DFT results

At the SCAN+rVV10 level, the In2 N3 Sc1 (10-10) surface in No. 164 (8.5 Å film) shows an E_vac − EF of 5.2 eV.